Computed values

| formula | space group | functional | remark | heat of formation [eV per atom] |
|---|---|---|---|---|
| NbSrF6 | Fm-3m | PET-MAD-S 1.6 (machine-learned potential) | - | -3.58 |
| Sn2STe3 | P-3m1 | PET-OMAD-S (machine-learned potential) | doubtful: it includes the strain energy of another functional's geometry | -0.16 |
| Ni7W | Fm-3m | HSE06 | doubtful: it includes the strain energy of another functional's geometry | 0.17 |
| Ir7Y4Si6 | Im-3m | HSE06 | - | -1.19 |
| Ni6IrPt | P4/mmm | SevenNet-l3i5 (machine-learned potential) | - | -0.03 |
| Bi2Ge2Se7 | C2/m | LDA | doubtful: it relaxed to a cell whose proportions differ from the given one's by over 8% | -0.04 |
| Cr3Ru5B2 | P4/mbm | PBE | - | -0.06 |
| Ti2MnRh2PdGa2 | P-4m2 | r2SCAN | - | -0.72 |
| Mo2SSe3 | P3m1 | r2SCAN-L | doubtful: it includes the strain energy of another functional's geometry | -0.77 |
| La5CaS8 | I-4 | BLYP | doubtful: it includes the strain energy of another functional's geometry | -2.23 |
| AuSr2Sb | Fm-3m | PET-OMat-S (machine-learned potential) | - | -0.94 |
| Al4RhIr3 | P2/m | LDA | doubtful: it includes the strain energy of another functional's geometry | -0.78 |
| Ag4CuCl5 | R3m | r2SCAN | doubtful: it relaxed to a cell whose proportions differ from the given one's by over 8% | -0.56 |
| La4GeP2Se | P-1 | r2SCAN | - | -1.76 |
| PdPt2CoGe4 | Pm | PET-OMat-S (machine-learned potential) | - | -0.41 |
| Zn2Pd2La | I4/mmm | r2SCAN | - | -0.67 |